First-principles data

orthorhombic Ni₂FeMnB₄ (112) surface (space group Pmm2) by r2SCAN → specific surface energy 2.28 J/m2
orthorhombic VTl₃O₄ (space group Imm2) by HSE06 → p-type Fermi surface complexity factor calculated with the HSE06 hybrid functional 2.2, mh* in the lightest direction (HSE06) 0.58 mₑ, HSE06-calculated hole mass mh along the highest-mass direction 1.52 mₑ, minimum same-k energy spacing between the topmost valence band and the next near the valence band maximum in HSE06 0.99 eV, assured HSE06 complexity factor for holes 2.2, assured hole DOS mass mdh calculated with the HSE06 hybrid functional 1.54 mₑ
triclinic Re₂Mo₁₀ThPbSe₄S₁₂ (space group P1̄) by r2SCAN → bulk elastic modulus 91 GPa
orthorhombic ordered InTe₀.₅S₂.₅ (space group Pnma), carriers: electrons by HSE06 with spin-orbit coupling where it matters, over all directions → average electron effective mass 0.57 mₑ
CuBeF4 (space group P21/c) by r2SCAN+U+rVV10 → heat of formation -2.66 eV atom⁻¹
AlP (space group Pbam) by r2SCAN → theoretical lowest direct bandgap 2.26 eV; vs experiment: AlP (zincblende, F-43m): smallest direct gap 3.62 eV (300 K, excitonic gap, photoluminescence)
cubic In₄Li₄Na₁₂GeTe₁₂ (space group I23) by HSE06 → theoretical lowest direct bandgap 1.92 eV, density ρ 4.00 g/cm3
monoclinic Ga₃Se₂S (space group C2/m) by r2SCAN+rVV10 → density ρ 4.59 g/cm3, formation energy with respect to competing phases 28 meV atom⁻¹, cohesive energy of the solid 3.61 eV atom⁻¹
monoclinic Fr₂SiO₃ (space group C2/m) by PBEsol → average volume per atom 21.9 Å^3/atom
orthorhombic PbCa₂NaSe₃Br (001) surface (space group Pmmm) by r2SCAN → specific surface energy 0.28 J/m2
fluorite-type RaF₂ by PBE0 (remark: without LO-TO splitting) → highest-frequency Γ mode without LO–TO splitting 224 cm^-1
cubic Nb₂InBaO₆ (110) surface (space group Fm3̄m) by r2SCAN → workfunction 3.18 eV
cubic AlCo₃Fe₄ (space group Im3̄m) by r2SCAN → density ρ 7.51 g/cm3, formation energy with respect to competing phases 116 meV atom⁻¹, cohesive energy of the solid 4.69 eV atom⁻¹, density of states at the Fermi level 0.81 per eV per atom
WSi2 (space group P63/mmc) by rev-vdW-DF2 → net magnetic moment μ 0.00 Bohr magnetons per atom
orthorhombic Ta₄Ti₄ZnCu₅O₂₄ (space group P222) by r2SCAN+U with the gap of HSE06, with independent particles → optical constant k of the film at 193 nm 1.15, refractive index n of the film at 193 nm 2.20
monoclinic Mo₂W₂Ga₃Se₁₁ (space group C2) by an optimally tuned hybrid with spin-orbit coupling → theoretical band-gap energy 1.51 eV